First-principles data

Si₀.₅Ge₀.₅(100) with every Si–Ge dimer saturated by OH (on Si) and H (on Ge), adjacent dimers in a row oppositely oriented, C atom (in C5H8O2; bonded to H and 2 C) of reacted acetylacetone (enol) (inserted into a surface Ge-Si bond), at a coverage of 0.82/nm²
functional: r²SCAN ΔSCF on r²SCAN+rVV10 geometries
remark: one random arrangement of the alloy; other products may be lower
C 1s XPS peak position on a binding-energy scale zeroed at the adsorbate-free surface's vacuum level and calibrated with one measured line: 288.53 eV

Mo(CO)₅/Mo(321) adsorption system
functional: r²SCAN+rVV10//rev-vdW-DF2
remark: the same calculation in rev-vdW-DF2 missed its lab check
E_f (vs. Mo(s), CH₄(g), H₂O(g), H₂(g)): 5.31 eV

aqueous conversion of [Al(C6H6NO6)(H2O)2] (octahedral, singlet, ligand bound by 1 amine N and 3 carboxyl O) to [Al(C6H6NO6)(H2O)] (trigonal bipyramidal, singlet, ligand bound by 1 amine N and 3 carboxyl O), balanced by liquid water; ligand, in any protonation state: nitrilotriacetate
functional: LC-ωPBE-D3(BJ)/SMD//B3LYP-D4 with no outer waters
remark: not checked against measurements
standard Gibbs energy change (ΔG°, 25 °C): 15.8 kJ/mol

α-cristobalite SiO₂(101) with 4.9 Q³ silanols/nm², Mo atom (in Cl4HMoO; bonded to O and 4 Cl, and to O of the surface) of the adsorbed product of the step O-H* + MoOCl4 → O-MoCl4(OH)*, at a coverage of 0.61/nm²
functional: r²SCAN on r²SCAN+rVV10 geometries
remark: the product may have lower forms
Bader charge on Mo in the ground state: 2.52 e

reaction Rh(C2H4)2(Cp)* → Rh(C2H4)(Cp)* + C2H4* on Rh(111) precovered with 3.8 NH per nm², 1.57 nm² surface supercell
functional: RPBE//rev-vdW-DF2
remark: any barrier to entering the layer is left out; only an estimate, as no saddle converged
apparent activation energy relative to the gas-phase reactant: 1.78 eV

GeH₄ adsorbate on the clean (111) surface of copper, coverage 1.14 per nm², reacted: split into GeH3 (on Cu) and H (on Cu), 1 Ge-H bond opened
functional: rev-vdW-DF2
remark: the same calculation in r2SCAN+rVV10 missed its lab check; other products may be lower
ΔE_ads, reactive, from the gas phase (exothermic < 0): -0.81 eV

gas-phase dissociation InMeEt → InMe + C2H5
functional: B2GP-PLYP-D3(BJ)//ωB97X-D3(BJ)
remark: not checked against measurements
bond dissociation energy at 0 K: 0.82 eV

Ge-H bond breaking in Ge(OH)₃-H (etch species: HF₂⁻, solvent: water), 3 extra explicit H2O, [etchant] = 1 M, associative pathway
functional: r²SCAN-D4/SMD//B3LYP-D4
remark: this method missed its lab check; the change with temperature is unreliable; ωB97M-V's barriers for Ge and SiGe are far above those from measured etch rates
log₁₀(k_TST/s⁻¹) per bond (80 °C, [etchant] = 1 M): -1.6

gaseous SnEtCl2⁻, singlet, anion of: dichloro(ethyl)tin
functional: ωB97X-D3(BJ)
Hirshfeld atomic charge of Sn: 0.10 e
Hirshfeld (stockholder) charge of the coordinated ethyl group: -0.32 e
charge on each chlorine atom by Hirshfeld partitioning: -0.39 e

Si2ON2 (space group Cmc21), interstitial W
functional: HSE06
remark: a lower state may be missing; a charge may not be stable; this method missed its lab check on levels
ZPL position for electron capture by a center of charge +1: 3.43 eV
structural relaxation energy after a defect of charge +1 captures an electron: 1.37 eV
average phonon energy for electron capture in charge state +1: 55 meV
lower limit on the Huang–Rhys factor for electron capture by a center of charge +1: 25.0
classical energy barrier to non-radiative electron capture by the defect in charge state +1: 0.77 eV
emission peak energy for radiative electron capture in charge state +1: 2.06 eV

wurtzite zinc monoxide (space group P6₃mc), V(Zn)–Hᵢ center, lowest formation energy configuration for each q
functional: r2SCAN
remark: not checked against measurements
charge-state -1 relaxation volume, Fermi level pinned to the valence band edge: -1.9 Å3
relaxation volume for q = -1, EF at the CBM: -3.6 Å3
strain derivative of the defect formation energy, dE_f/dε, for biaxial tension in the (001) plane, q = -1, EF at the VBM: 30 meV/%
minimum ∂E_form/∂ε over orientations, uniaxial tension along [100] with lateral relaxation, charge state -1, Fermi level at Ev: 1 meV/%
max ∂E_form/∂ε for [100] uniaxial stress, tension positive, maximum taken over orientations, charge state q = -1, εF = VBM: 11 meV/%

HfZrO4 (space group Pc), Cu on Hf's site, polar orthorhombic phase, Hf and Zr in alternate (001) planes, charge 0, spin 3/2, about C1 symmetry, nucleus: O with 1 Cu at 1.98 Å, 1 Hf at 2.12 Å and 2 Zr at 2.14 to 2.27 Å, 1.98 Å from the atom with the most spin
functional: r²SCAN on HSE06 geometries
remark: a lower, rearranged state exists
eQV_zz/h at the ¹⁷O nucleus: -3.19 MHz
atomic spin population (Voronoi partitioning): 0.189 electrons